First-principles data

manganese(II) telluride (MnTe) (I-4m2) by PBEsol -> net magnetic moment μ 0.00 μB/atom